Formula; Case; Method; Length of the newly formed Cl-Zr bond in the product [Å]
beta-ZrF4 (-111); ligand transfer F* + GaCl3 → Cl* + GaFCl2, which hands Cl to a top Zr atom (originally bonded to 6 F), 1.80 nm² cell; r2SCAN+rVV10; 2.33